Computed values

crystal & method & remark & result \\
\hline
amorphous Al57Si25Mg18 oxide & r2SCAN+rVV10 & a learned potential made the glass; this method failed its lab check; its conductivities tend to be low & Allen-Feldman thermal conductivity (600 K) 1.56 W/(m K) \\
amorphous Si78Al22 oxynitride with 68% N & r2SCAN+rVV10 & a learned potential made the glass & mean Born charge (Al) 2.79 e; mean Born charge (N) -2.32 e; mean Born charge (O) -1.98 e; mean Born charge (Si) 3.21 e \\